First-principles data

monoclinic HfO2(010) between W(110) electrodes with 5.6 more O per nm², O atom (bonded to 1 Al at 1.87 Å, 2 Hf at 2.06 to 2.15 Å and 1 W at 2.59 Å; bonded to the added Al; 1.7 Å into the monoclinic HfO2(010) from the electrode's outer plane) at Al on W's site (in the electrode's outer plane) in a stack by r2SCAN ΔSCF (remark: atoms' shifts narrowly missed their lab check; one small model of the interface; the oxide's binding energies are probably too high) -> Fermi-level-referenced O 1s binding energy (calibrated with one measured line) 530.80 eV
hydroxylated alpha-phase Al2O3 (0001) with 15.3 × 10¹⁴ bridging OH groups per cm², surface O atom (bonded to H and 2 Al, and to In of the adsorbate; donating 2 H bonds to O; 0.1 Å above the adsorbate-free surface's top heavy atom) beside the adsorbed product of the step O-H* + InMe3 → O-InMe2* + CH4, coverage 0.73 per nm² by r2SCAN ΔSCF on r2SCAN+rVV10 geometries (remark: its lab check passed, but had no case like this; the product may have lower forms) -> O 1s XPS peak position on a binding-energy scale zeroed at the adsorbate-free surface's vacuum level and calibrated with one measured line 536.04 eV, oxygen 1s core-electron binding energy shift (ΔCEBE) from the same level in the substrate 1.80 eV, initial-state component of the O 1s binding energy shift with respect to the substrate line 1.41 eV, O 1s XPS shift due to final-state effects, measured from the substrate's own peak 0.39 eV
bare Si(100), with buckled dimers (p(2×2)), O atom (in C6H15O3Si; bonded to C and Si; one of 2 alike) of reacted Si(OEt)4 (split into C6H15O3Si (on Si) and C2H5O (on Si)), coverage 0.85 per nm² by HSE06 ΔSCF on r2SCAN+rVV10 geometries (remark: its lab check passed, but had no case like this; other products may be lower) -> O 1s XPS peak position on a binding-energy scale zeroed at the adsorbate-free surface's vacuum level and calibrated with one measured line 537.79 eV
fluorinated monoclinic HfO2(-111), with 18.3 F per nm², surface O atom (bonded to 2 Hf; 3.5 Å below the adsorbate-free surface's top heavy atom) beside reacted InMe3 (split into C2H6In (on F) and CH3 (on Hf)), coverage 0.76 per nm² by HSE06 ΔSCF on r2SCAN+rVV10 geometries (remark: its lab check passed, but had no case like this; the surface is metastable, as it has a lower form; other products may be lower) -> O 1s XPS peak position on a binding-energy scale zeroed at the adsorbate-free surface's vacuum level and calibrated with one measured line 536.93 eV, oxygen 1s core-electron binding energy shift (ΔCEBE) from the same level in the substrate -1.02 eV